Calculated properties

We ran r2SCAN+rVV10 on rev-vdW-DF2 geometries on an ordered monolayer of the thiol C7H8S (R-SH → RS* + ½ H2, R = benzyl) on pristine Ir(111) (5.24 molecules/nm², 2 per cell) (remark: this kind of calculation missed its lab check; such changes were mostly too negative) and found that its coating-induced work function change is -2.09 eV.
We ran BEEF-vdW on rev-vdW-DF2 geometries on an ordered monolayer of the sulfonic acid C18H38O3S (R-SO3H → RSO3* + H*, R = octadecyl, H* on a surface anion) on bare AlN(10-10) surface (3.24 molecules/nm², 1 per cell) (remark: this kind of calculation missed its lab check; such changes were mostly too negative) and found that its work function shift ΔΦ on coating (vacuum-level step, excluding band bending) is -0.65 eV.
We ran BEEF-vdW on rev-vdW-DF2 geometries on an ordered monolayer of the aminosilane C10H12F5NSi (O-H* + R-SiMe2(NMe2) → O-SiMe2R* + HNMe2, R = pentafluorophenyl) on silanol-terminated alpha-quartz SiO<sub>2</sub>(0001) (9.7 OH nm⁻², all geminal) (3.25 molecules/nm², 2 per cell) (remark: this kind of calculation missed its lab check; such changes were mostly too negative; includes a rearrangement of the surface) and found that its work function shift ΔΦ on coating (vacuum-level step, excluding band bending) is 0.12 eV.
When an ordered monolayer of the thiol C8H18S (R-SH → RS* + H*, R = octyl, H* on a surface anion) on bare MgO(100) surface (4.55 molecules/nm², 2 per cell) is calculated with r2SCAN+rVV10 on rev-vdW-DF2 geometries (remark: this kind of calculation missed its lab check; such changes were mostly too negative; protons moved, so the layer isn't quite the equation's product), the work function shift ΔΦ on coating (vacuum-level step, excluding band bending) is 0.74 eV.
We ran optB88-vdW on rev-vdW-DF2 geometries on an ordered monolayer of the alkyne C14H26 (Si-H* + R-C≡CH → Si-CH=CHR*, R = dodecyl) on H-terminated Si(110) (one H per surface Si atom) (3.19 molecules/nm², 2 per cell) (remark: this kind of calculation missed its lab check; such changes were mostly too negative) and found that its work function shift ΔΦ on coating (vacuum-level step, excluding band bending) is -0.75 eV.
We ran optB88-vdW on rev-vdW-DF2 geometries on an ordered monolayer of the phosphonic acid C6H2F5O3P (R-PO(OH)2 → RPO3H* + H*, R = pentafluorophenyl, H* on a surface anion) on bare m-HfO<sub>2</sub>(001) surface (2.53 molecules/nm², 2 per cell) (remark: this kind of calculation missed its lab check; such changes were mostly too negative; the surface may rebuild to a lower form; protons moved, so the layer isn't quite the equation's product; includes a rearrangement of the surface) and found that its work function shift ΔΦ on coating (vacuum-level step, excluding band bending) is -1.03 eV.
We ran BEEF-vdW on rev-vdW-DF2 geometries on an ordered monolayer of the aminosilane C15H36N2Si (O-H* + R-SiMe2(NMe2) → O-SiMe2R* + HNMe2, R = 11-aminoundecyl) on 4H-SiC(0001), with one OH on each top Si atom (2.44 molecules/nm², 1 per cell) (remark: this kind of calculation missed its lab check; on the hexagonally stacked one of this polytype's two terraces; such changes were mostly too negative; the uncoated slab has two close forms, which differ in work function) and found that its work function shift ΔΦ on coating (vacuum-level step, excluding band bending) is 0.60 eV.
When an ordered monolayer of the phosphonic acid C11H23O3P (R-PO(OH)2 → RPO3H* + H*, R = undec-10-enyl, H* on a surface anion) on bare rutile SnO2(110) (3.11 molecules per nm², 2 per cell) is calculated with BEEF-vdW on rev-vdW-DF2 geometries (remark: this kind of calculation missed its lab check; sensitive to the slab's thickness; such changes were mostly too negative; a proton has passed between the heads, so the equation gives their average form), the work function shift ΔΦ on coating (vacuum-level step, excluding band bending) is -1.12 eV.
We ran r2SCAN+rVV10 on rev-vdW-DF2 geometries on an ordered monolayer of the sulfonic acid C4H10O3S (R-SO3H → RSO3* + ½ H2, R = butyl) on bare Rh(111) (4.02 molecules per nm², 1 per cell) (remark: this kind of calculation missed its lab check; such changes were mostly too negative) and found that its coating-induced work function change is -2.65 eV.
When an ordered monolayer of the phosphonic acid C11H25O4P (R-PO(OH)2 → RPO3H* + ½ H2, R = 11-hydroxyundecyl) on bare NiAl(110) surface (4.33 molecules/nm², 1 per cell) is calculated with rev-vdW-DF2 (remark: this kind of calculation missed its lab check; such changes were mostly too negative), the coating-induced work function change is -1.82 eV.
We ran BEEF-vdW on rev-vdW-DF2 geometries on an ordered monolayer of the amine C4H11N (R-NH2 → RNH2*, R = butyl) on pristine Nb(110) (4.34 molecules/nm², 1 per cell) (remark: this kind of calculation missed its lab check; such changes were mostly too negative) and found that its coating-induced work function change is -2.44 eV.
We ran rev-vdW-DF2 on an ordered monolayer of the thiol C10H5F17S (R-SH → RS* + ½ H2, R = 1H,1H,2H,2H-perfluorodecyl) on bare Ti(0001) (2.69 molecules per nm², 1 per cell) (remark: this kind of calculation missed its lab check; r2SCAN+rVV10's magnetism here may be an artefact; such changes were mostly too negative; without spin, though the layer may be magnetic) and found that its coating-induced work function change is -0.89 eV.
We ran r2SCAN+rVV10 on rev-vdW-DF2 geometries on an ordered monolayer of the alcohol C4H10O (R-OH → RO* + H*, R = butyl, H* on a surface anion) on uncovered (10-10) surface of hexagonal wurtzite-type ZnO (3.98 molecules/nm², 2 per cell) (remark: this kind of calculation missed its lab check; such changes were mostly too negative; protons moved, so the layer isn't quite the equation's product) and found that its work function shift ΔΦ on coating (vacuum-level step, excluding band bending) is -0.94 eV.
When an ordered monolayer of the carboxylic acid C11H5F17O2 (R-COOH → RCOO* + ½ H2, R = 1H,1H,2H,2H-perfluorodecyl) on bare RuAl(110) (2.66 molecules per nm², 1 per cell) is calculated with optB88-vdW on rev-vdW-DF2 geometries (remark: this kind of calculation missed its lab check; r2SCAN+rVV10's magnetism here may be an artefact; such changes were mostly too negative; noisy by about 0.05 eV), the coating-induced work function change is -0.47 eV.
We ran r2SCAN+rVV10 on rev-vdW-DF2 geometries on an ordered monolayer of the carboxylic acid C7H5F9O2 (R-COOH → RCOO* + ½ H2, R = 1H,1H,2H,2H-perfluorohexyl) on pristine Al(111) (2.42 molecules/nm², 1 per cell) (remark: this kind of calculation missed its lab check; such changes were mostly too negative; a thicker slab binds a little more weakly) and found that its coating-induced work function change is -0.87 eV.
When an ordered monolayer of the thiol C12H10S (R-SH → RS* + ½ H2, R = biphenyl-4-yl) on pristine Ta(110) (4.35 molecules/nm², 2 per cell) is calculated with BEEF-vdW on rev-vdW-DF2 geometries (remark: this kind of calculation missed its lab check; such changes were mostly too negative), the coating-induced work function change is -1.87 eV.
When an ordered monolayer of the alkyne C14H26 (R-C≡CH → RCC* + ½ H2, R = dodecyl) on bare Ag(111) (5.56 molecules per nm², 2 per cell) is calculated with BEEF-vdW on rev-vdW-DF2 geometries (remark: this kind of calculation missed its lab check; such changes were mostly too negative), the coating-induced work function change is -1.47 eV.
When an ordered monolayer of the amine C4H11N (R-NH2 → RNH2*, R = butyl) on bare hexagonal La2O3(0001) (3.74 molecules per nm², 2 per cell) is calculated with optB88-vdW on rev-vdW-DF2 geometries (remark: this kind of calculation missed its lab check; such changes were mostly too negative), the work function shift ΔΦ on coating (vacuum-level step, excluding band bending) is -1.20 eV.
We ran rev-vdW-DF2 on an ordered monolayer of the phosphonic acid C11H26NO3P (R-PO(OH)2 → RPO3H* + ½ H2, R = 11-aminoundecyl) on bare TiN(100) surface (3.74 molecules/nm², 1 per cell) (remark: this kind of calculation missed its lab check; such changes were mostly too negative) and found that its coating-induced work function change is -0.19 eV.
We ran rev-vdW-DF2 on an ordered monolayer of the carboxylic acid C12H22O2 (R-COOH → RCOO* + ½ H2, R = undec-10-enyl) on pristine Mo(110) (4.09 molecules/nm², 2 per cell) (remark: this kind of calculation missed its lab check; such changes were mostly too negative; a carboxylate has bent over, and binds through its carbon too) and found that its coating-induced work function change is -0.53 eV.
When an ordered monolayer of the amine C12H27N (R-NH2 → RNH2*, R = dodecyl) on pristine Au(111) (5.49 molecules/nm², 2 per cell) is calculated with BEEF-vdW on rev-vdW-DF2 geometries (remark: this kind of calculation missed its lab check; such changes were mostly too negative; without the herringbone reconstruction; not every molecule is bonded to the surface), the coating-induced work function change is -2.03 eV.
When an ordered monolayer of the thiol C6H6S (R-SH → RS* + ½ H2, R = phenyl) on bare ZrN(100) surface (4.77 molecules/nm², 2 per cell) is calculated with r2SCAN+rVV10 on rev-vdW-DF2 geometries (remark: this kind of calculation missed its lab check; such changes were mostly too negative), the coating-induced work function change is 1.04 eV.
We ran optB88-vdW on rev-vdW-DF2 geometries on an ordered monolayer of the carboxylic acid C9H18O2 (R-COOH → RCOO* + ½ H2, R = octyl) on bare TiC(100) surface (4.29 molecules/nm², 2 per cell) (remark: this kind of calculation missed its lab check; such changes were mostly too negative; noisy by about 0.05 eV) and found that its coating-induced work function change is -0.47 eV.
When an ordered monolayer of the carboxylic acid C7H5F9O2 (R-COOH → RCOO* + ½ H2, R = 1H,1H,2H,2H-perfluorohexyl) on pristine Pt(111) (3 molecules/nm², 1 per cell) is calculated with r2SCAN+rVV10 on rev-vdW-DF2 geometries (remark: this kind of calculation missed its lab check; such changes were mostly too negative), the coating-induced work function change is -0.07 eV.